{"compound": "amorphous InGaZnO4 (cooled at 270 K/ps)", "system": "Zn atom (neighbours O at 1.97, 1.99 and 2.07 Å; H at 1.63 Å; nearest metal Zn at 2.91 Å; 1.63 Å from the defect) at an O vacancy holding two H (charge +2; as one H on metal and a hydroxyl; the missing O was bonded to 2 In and 2 Zn; nearest metals Zn at 1.7 Å, Zn at 1.9 Å, In at 2.9 Å, In at 3.4 Å and Ga at 3.5 Å)", "method": "HSE06 on r²SCAN geometries", "remark": "such values missed their lab check; a learned potential made the glass; includes a lasting rearrangement of the glass", "quadrupole coupling C_Q of ⁶⁷Zn [MHz]": -19.1, "field-gradient asymmetry η": 0.81}
{"compound": "gaseous RuH(CO)3", "system": "name: tricarbonylhydridoruthenium", "method": "ωB97M-V//ωB97X-D3(BJ)", "Ru 4d share of the extra electron's orbital in the relaxed anion [%]": 58, "C 2p share of the extra electron's orbital in the relaxed anion [%]": 17, "O 2p share of the extra electron's orbital in the relaxed anion [%]": 13, "C 2s share of the extra electron's orbital in the relaxed anion [%]": 8, "root-mean-square radius of the extra electron's orbital in the relaxed anion [Å]": 1.7}
{"compound": "a-InZnO (In:Zn = 1:5)", "system": "O atom (bonded to 2 In and 2 Zn; 3.19 Å from the defect) at an O vacancy (charge 0; the missing O was bonded to 3 In and 2 Zn; nearest metals In at 1.5 Å, Zn at 2.2 Å, Zn at 2.3 Å, In at 2.6 Å and In at 2.6 Å)", "method": "r2SCAN meta-GGA", "remark": "not checked against measurements; a learned potential made the glass; with the core hole its sign may differ", "initial-state O 1s binding-energy shift (relative to its element's mean in the defect-free film) [eV]": 0.54, "initial-state O 1s binding-energy shift (relative to the same atom without the defect) [eV]": 0.40}
{"compound": "HCl(ad) → Cl(ad) + H(ad) on IrSi(011) (Si termination, b < a < c)", "method": "rev-vdW-DF2", "Cl-H distance in the transition state (breaking bond) [Å]": 1.55, "magnitude of the transition state's imaginary frequency (rigid slab) [cm-1]": 317, "net Bader charge on the adsorbate in the transition state [e]": -0.22, "zero-point correction to the forward barrier [eV]": -0.09}
{"compound": "beta-Si3N4", "space_group": "No. 176", "system": "C incorporated on the Si sublattice neighboring O incorporated on the N sublattice, charge 0, spin 1/2, on the N site with 3 Si at a mean 1.73 Å, about Cs symmetry, nucleus: N with 1 C at 1.46 Å and 2 Si at 1.76 to 1.78 Å, 1.46 Å from the atom with the most spin, mean of 2 alike", "method": "PBEsol on HSE06 geometries", "isotropic ¹⁴N hyperfine coupling a [MHz]": 8.01, "axial ¹⁴N hyperfine coupling b (A∥ = a + 2b) [MHz]": 2.50, "net spin on the atom (in its Voronoi cell) [electrons]": 0.061}
{"compound": "the reaction Si3H8* → SiH3SiH2SiH2* + H* on Co/Si-terminated CoSi(100)", "method": "harmonic transition-state theory on r²SCAN+rVV10//rev-vdW-DF2", "remark": "the same calculation in rev-vdW-DF2 missed its lab check on barriers; it probably has a faster way to split; no saddle was found on the path; the slab's lower magnetic state isn't used", "log10 of the reaction probability per collision from the gas (300 °C)": 0.0}
{"compound": "clean Mo(110) surface", "system": "reaction Mo(MeCp)(CO)2(NO) → O* + C8H7MoNO2* (Mo(MeCp)(CO)2(NO) = dicarbonyl(methylcyclopentadienyl)(nitrosyl)molybdenum) at a full inhibitor layer of acetylacetone (enol) (bound by Hacac → C5H7O2* + ½ H2; 3.3 per nm²), lateral cell area: 1.54 nm²", "method": "r²SCAN+rVV10", "remark": "the inhibitors move aside, over an unknown barrier", "reacting N-O distance at the transition state [Å]": 1.73, "reacting N-Mo distance at the transition state [Å]": 2.25, "reacting O-Mo distance at the transition state [Å]": 1.96}
{"compound": "dissociation of adsorbed SiH2F2 into adsorbed SiHF2 and adsorbed H on the Ru/Si-terminated (110) surface of CsCl-type RuSi", "method": "rev-vdW-DF2", "remark": "it probably has a faster way to split", "Si-H distance in the transition state (breaking bond) [Å]": 3.27, "magnitude of the transition state's imaginary frequency (rigid slab) [cm-1]": 470, "net Bader charge on the adsorbate in the transition state [e]": -0.06, "zero-point correction to the forward barrier [eV]": -0.08}
{"compound": "nickel silicide NiSi", "space_group": "No. 62", "system": "vacancy-assisted Ru migration, Ni-site species + V_Ni pair, cell setting with b < a < c", "method": "optB86b-vdW on r²SCAN geometries", "remark": "not checked against measurements; activation energies built on it missed their lab check", "migration barrier (along [100]) [eV]": 2.73, "upper bound on the migration barrier (in all three dimensions) [eV]": 2.91, "top of the highest hop in which the guest moves (above the lowest guest-vacancy pair) [eV]": 2.91}
{"compound": "the aqueous conversion of [Si(C3H2O4)(OH)4]²⁻ (trigonal bipyramidal, singlet, ligand bound by 1 carboxyl O) to [SiO(C3H2O4)(OH)2]²⁻ (tetrahedral, singlet, ligand bound by 1 carboxyl O)", "system": "balanced by liquid water; ligand, in any protonation state: malonate", "method": "LC-ωPBE-D3(BJ)/SMD//B3LYP-D4 with no outer waters", "remark": "not checked against measurements", "standard Gibbs energy change at 25 °C [kJ/mol]": 23.0}
{"compound": "HCl-mediated Si–O bond cleavage of Si(OH)3-OH in water", "system": "3 extra waters included explicitly, relative to the preassociated etchant at 1 M, direct path without adduct, other than the lowest found", "method": "DLPNO-CCSD(T)/CBS//B3LYP-D4 plus ωB97M-V/SMD solvation", "remark": "this method missed its lab check", "Gibbs energy barrier at 25 °C (largest rise from the reactants or any minimum reached first) [kJ/mol]": 69.7}
{"compound": "surface-bound SiBrI3 on (10-11)-oriented hexagonal MoSi2 with silicon termination", "method": "detailed balance with unit sticking on optB88-vdW//rev-vdW-DF2", "remark": "the same calculation in rev-vdW-DF2 missed its lab check on binding energies", "log10 of the desorption rate constant in s⁻¹ (200 °C)": 9.1, "log10 of the desorption rate constant in s⁻¹ (300 °C)": 10.5, "log10 of the desorption rate constant in s⁻¹ (400 °C)": 11.4}
{"compound": "gas-phase ion-pair formation e⁻ + nBu → C2H5⁻ + C2H4⁺ + e⁻", "system": "parent molecule: butyl radical", "method": "PBE0-D3(BJ)//ωB97X-D3(BJ)", "remark": "not checked against measurements", "thermochemical threshold energy at 0 K [eV]": 11.68}
{"compound": "gaseous TeCl(OMe)", "system": "name: chloro(methoxo)tellurium", "method": "binary-encounter-Bethe (BEB) theory on Hartree-Fock orbitals with an ωB97M-V threshold", "remark": "not checked against measurements", "electron-impact ionization rate coefficient (Maxwellian electrons, kT = 2 eV) [m³/s]": 5e-16, "electron-impact ionization rate coefficient (Maxwellian electrons, kT = 3 eV) [m³/s]": 3.3e-15, "electron-impact ionization rate coefficient (Maxwellian electrons, kT = 5 eV) [m³/s]": 1.9e-14, "electron-impact ionization rate coefficient (Maxwellian electrons, kT = 10 eV) [m³/s]": 8.8e-14}
{"compound": "amorphous In2O3", "system": "In atom (with a share of the trapped electrons; neighbours O at 2.14, 2.22, 2.23, 2.25 and 2.32 Å; nearest metal In at 2.94 Å; 2.48 Å from the defect) at interstitial H (charge -1; as a hydroxyl; nearest metals In at 2.5 Å, In at 2.5 Å, In at 2.6 Å, In at 2.8 Å and In at 2.8 Å)", "method": "r2SCAN meta-GGA", "remark": "a learned potential made the glass; it may ionize in a larger cell; metals trap two of the electrons, and in HSE06 such forms are almost never as stable as charge +1; includes a lasting rearrangement of the glass", "gain of s electrons in the atom's sphere (relative to the same atom without the defect)": 0.10}
{"compound": "rutile TiO2", "space_group": "P42/mnm", "system": "Al on Ti's site next to a vacancy of O, charge +2, spin 1/2, about C1 symmetry, nucleus: O with 3 Ti at 1.89 to 2.01 Å, 2.8 Å from the atom with the most spin, mean of 2 alike", "method": "DD-PBE0 on HSE06 geometries", "isotropic ¹⁷O hyperfine coupling a [MHz]": -3.65, "axial ¹⁷O hyperfine coupling b (A∥ = a + 2b) [MHz]": -3.84, "quadrupole coupling eQVzz/h of ¹⁷O [MHz]": 1.52, "net spin on the atom (in its Voronoi cell) [electrons]": 0.021}
{"compound": "homogeneous gas reaction SiH2I2 + H → SiH2I + HI (abstraction by H)", "method": "ωB97M-V//ωB97X-D3(BJ)", "Eckart tunneling factor at the highest transition state (100 °C)": 1, "Eckart tunneling factor at the highest transition state (200 °C)": 1, "Eckart tunneling factor at the highest transition state (300 °C)": 1, "Eckart tunneling factor at the highest transition state (400 °C)": 1}
{"compound": "bixbyite Dy2O3", "system": "B at an interstitial site", "method": "r²SCAN with HSE06 band edges", "remark": "a lower state may be missing; the host's gap may be too narrow; 4f levels left out", "transition level above valence band (+1/0) [eV]": 4.51, "transition level below conduction band (+1/0) [eV]": 0.94, "transition level above valence band (0/-1) [eV]": 4.91, "transition level below conduction band (0/-1) [eV]": 0.54}
{"compound": "titanium nitride TiN", "space_group": "No. 225", "system": "under isotropic tensile stress", "method": "r2SCAN meta-GGA", "remark": "run without spin, though a magnetic state lies lower at the highest stress; past the first instability in r2SCAN", "distance between the Ti-N neighbours that the load stretches most (at 18% mean linear strain) [Å]": 2.497, "distance between the Ti-N neighbours that the load stretches most (at 20% mean linear strain) [Å]": 2.539, "distance between the Ti-N neighbours that the load stretches most (at 22% mean linear strain) [Å]": 2.581}
{"compound": "a-InZnO (In:Zn = 1:3)", "system": "O atom (bonded to 3 In; to 4 In without the defect; 2.78 Å from the defect) at an O vacancy (charge +2; the missing O was bonded to 2 In and 2 Zn; nearest metals Zn at 1.8 Å, Zn at 2.4 Å, In at 2.6 Å, Zn at 2.6 Å and In at 2.7 Å)", "method": "HSE06 on r²SCAN geometries", "remark": "such values missed their lab check; a learned potential made the glass", "quadrupole coupling C_Q of ¹⁷O [MHz]": 3.91}
{"compound": "interstitial O in amorphous Ga2O3", "system": "at a site where it rests at charge 0 as a peroxide ion, with O bonded to Ga at 1.86 Å, Ga at 2.16 Å, and O bonded to Ga at 1.90 Å, Ga at 2.16 Å", "method": "r2SCAN meta-GGA", "remark": "a learned potential made the glass; not checked against measurements, and a related check on crystals missed; the RPA puts such levels lower in energy; one site in one model", "transition level below conduction band (0/-2) [eV]": 1.03}
{"compound": "perovskite SrTiO3 with 1 Ti replaced by Hf in a supercell of 4 formula units", "system": "biaxially strained (001) film, ε = +1%, space group P1, pseudo-cubic frame with a ≤ b", "method": "DFT-LDA", "remark": "the same calculation in PBEsol on the r2SCAN+rVV10 structure missed its lab check; for one orientation of the dopants", "optical permittivity along a": 5.52, "optical permittivity along b": 5.51, "optical permittivity along c": 5.59}
{"compound": "one N atom replacing one O atom in amorphous In-Ga oxide (In:Ga atomic ratio 2:1)", "system": "first coordination shell of the O site before defect formation: Ga 1.85 Å, In 2.17 Å, In 2.18 Å, Ga 2.23 Å", "method": "HISS", "remark": "a learned potential made the glass; not checked against measurements, and a related check on crystals missed; a single hole may be bound too weakly; one site in one model", "transition level below conduction band (+1/0) [eV]": 1.09, "transition level below conduction band (0/-1) [eV]": 1.02, "transition level above valence band (+1/0) [eV]": 2.20, "transition level above valence band (0/-1) [eV]": 2.28}
{"compound": "Y substituting for Hf paired with an O vacancy at the 180° domain wall on (010) in polar orthorhombic (Pca2₁) Hf0.5Zr0.5O2", "system": "unchanged tetragonal pattern, no offset of the polar layers, alternating (001) cation layers, defect complex of charge +1 at (0, 0, 0) and (-0.25, -0.25, 0.25) in the nonpolar parent's unit cell, 3-coordinated O site, one complex per 53 Å² of domain wall", "method": "PBEsol on r²SCAN+rVV10 geometries", "remark": "not checked against measurements; uncorrected for its images' field, which can attract the wall", "size of its energy difference between the two domains [eV]": 0.062}